MgZn3Se4 in P-43m, Sb_Mg, an ordered alloy, in the growth that favours it most, with chemical potentials relative to the elements of 0 eV for Sb and -2.46 eV for Mg by r²SCAN with HSE06 band edges (remark: an unsure finite-size correction; not checked against measurements) => energy of formation for net charge +3 with the electron chemical potential at the VBM -0.56 eV
YAG (Y3Al5O12) in Ia-3d, interstitial Au, in the growth that favours it most, with chemical potentials relative to the elements of 0 eV for Au by r²SCAN with HSE06 band edges (remark: a lower state may be missing; an unsure finite-size correction; not checked against measurements) => energy of formation for net charge +5 with the electron chemical potential at the VBM -0.21 eV, energy of formation for net charge +4 with the electron chemical potential at the VBM -0.01 eV, energy of formation for net charge +3 with the electron chemical potential at the VBM 0.01 eV